First-principles data

When H$_{2}$TaNbO$_{6}$ (R-3) is calculated with LDA, the hole mass (harmonic mean over directions) is 0.710 m_e. When Pb2ZrSnO6 (R3m) is calculated with revPBE, the hole mass (harmonic mean over directions) is 1.905 m_e and the energy relative to the Pmm2 structure is -19.23 meV/atom. When corundum-type In$_{2}$O$_{3}$ (R-3c) (biaxial ε$_{∥}$ = +1.5%, (0001) plane) is calculated with PBE, the hole mass (harmonic mean over directions) is 2.781 m_e. When Zr3Si5C8 (P3m1) (+2% uniaxial strain along [0001]) is calculated with RPBE, the hole mass (harmonic mean over directions) is 0.372 m_e. We ran PBE on BaCaTi$_{2}$O$_{6}$ (P4/mmm) (applied [110]–[001] shear of +5.4%) (remark: doubtful) and found that its hole mass (harmonic mean over directions) is 1.236 m_e. When Mg$_{3}$Zn$_{3}$S$_{5}$Se (P3m1) (-2.25% axial strain in the [11-20] direction) is calculated with LDA, the hole mass (harmonic mean over directions) is 0.410 m_e. When a 2D sheet of GeBi$_{2}$Te$_{4}$ is calculated with r2SCAN, the hole mass (harmonic mean over directions) is 0.677 m_e and the mean in-plane Young's modulus of the sheet is 84.36 N/m. We ran WC on BaTiO3 (C2221) (+0.5% uniaxial strain along [001]) and found that its hole mass (harmonic mean over directions) is 1.797 m_e. When ScPb2NbO6 (Pmm2) (-1.6% uniaxial strain along [010]) is calculated with PBEsol, the hole mass (harmonic mean over directions) is 0.523 m_e, the energy relative to the unstrained cell is 1.970 meV/atom and the uniaxial stress, positive in tension is -2.746 GPa. When Al$_{2}$BN$_{3}$ (P6$_{3}$mc) is calculated with PBEsol, the hole mass (harmonic mean over directions) is 0.790 m_e. When Li$_{2}$TaNbO$_{6}$ (R-3) is calculated with RPBE, the hole mass (harmonic mean over directions) is 1.787 m_e. When ordered Mg$_{0.5}$Zn$_{0.5}$Se (P3m1) is calculated with PBE, the hole mass (harmonic mean over directions) is 0.383 m_e. We ran rVV10 on SnGe$_{4}$SeTe$_{4}$ (R3m) (biaxial ε$_{∥}$ = +2.4%, (0001) plane) (remark: doubtful) and found that its hole mass (harmonic mean over directions) is 0.203 m_e. When K$_{2}$NaGaP$_{2}$ (Ibam) (-1.5% axial strain in the [010] direction) is calculated with PBE (remark: doubtful), the hole mass (harmonic mean over directions) is 0.522 m_e. We ran PBEsol on Sc$_{2}$Al$_{3}$BN$_{6}$ (P3m1) and found that its hole mass (harmonic mean over directions) is 1.334 m_e. We ran PBEsol on Na$_{2}$Be$_{3}$S$_{4}$ (P-6m2) (+2.4% (0001) biaxial strain, out-of-plane dimension fixed) (remark: doubtful) and found that its hole mass (harmonic mean over directions) is 0.781 m_e. We ran PBEsol on Sr$_{2}$HfTiO$_{6}$ (P4/mmm) (+1% strain along [100], no Poisson relaxation) (remark: doubtful) and found that its hole mass (harmonic mean over directions) is 1.257 m_e. We ran PBE on CaPbTi$_{2}$O$_{6}$ (Pmm2) (with the lattice vectors of SrPbTi$_{2}$O$_{6}$) (remark: doubtful) and found that its hole mass (harmonic mean over directions) is 1.435 m_e. When GeSi4C5 (R3m) is calculated with PBE, the hole mass (harmonic mean over directions) is 0.589 m_e. We ran r2SCAN on ordered Zr$_{0.5}$Ti$_{0.5}$O$_{2}$ (P-4m2) (remark: doubtful) and found that its hole mass (harmonic mean over directions) is 1.242 m_e. We ran PBE on SnGeSi$_{10}$ (Cm) and found that its hole mass (harmonic mean over directions) is 0.197 m_e. We ran SCAN on KSbS$_{2}$ (C2/c) (applied [001]–[010] shear of +3.38%) and found that its hole mass (harmonic mean over directions) is 0.916 m_e. We ran PBE+D3(BJ) on InGaSe2 (R3m) and found that its hole mass (harmonic mean over directions) is 0.120 m_e, its shear modulus (Hill average) is 17.27 GPa, its Young's modulus (Hill average) is 43.15 GPa, its elastic constant C11 is 74.95 GPa and its elastic constant C12 is 21.68 GPa. We ran PBE+D3(BJ) on KLiHI (P4mm) (biaxial ε$_{∥}$ = -1.5%, (100) plane) (remark: doubtful) and found that its hole mass (harmonic mean over directions) is 0.603 m_e. When ordered Ge$_{0.25}$Si$_{0.75}$O$_{2}$ (Pmmm) (P = 15 GPa) is calculated with GLLB-SC, the hole mass (harmonic mean over directions) is 1.401 m_e. Experimentally, unstrained GaP (cubic, F-43m) has a hole mass of 0.6 m_e. We ran PW91 on zincblende GaP (F-43m) (+2% (110) biaxial strain, out-of-plane dimension fixed) and found that its hole mass (harmonic mean over directions) is 0.166 m_e, its energy relative to the unstrained cell is 9.654 meV/atom and its mean in-plane stress, positive in tension is 3.565 GPa. When Bi$_{2}$ScIn$_{3}$N$_{6}$ (C2) is calculated with PBEsol (remark: doubtful), the hole mass (harmonic mean over directions) is 0.313 m_e. We ran rev-vdW-DF2 on Li$_{6}$F$_{5}$Br (P2/m) (P = 4 GPa) (remark: doubtful) and found that its hole mass (harmonic mean over directions) is 0.561 m_e. When CaCuF$_{4}$ (I4/mcm) is calculated with PBEsol (remark: doubtful), the hole mass (harmonic mean over directions) is 2.504 m_e. We ran r²SCAN+rVV10 on Cd4HgTe5 (R3m) and found that its hole mass (harmonic mean over directions) is 0.145 m_e. We ran LDA on ordered GeS$_{0.25}$Se$_{0.75}$ (Pm) (+3.6% (001) biaxial strain, out-of-plane dimension fixed) and found that its hole mass (harmonic mean over directions) is 0.611 m_e. When ordered AlAs$_{0.75}$Sb$_{0.25}$ (Amm2) is calculated with PBE, the hole mass (harmonic mean over directions) is 0.212 m_e, the shear modulus (Hill average) is 36.22 GPa, the Young's modulus (Hill average) is 90.84 GPa, the Poisson's ratio (Hill average) is 0.254 and the Vickers hardness (empirical estimate) is 5.469 GPa.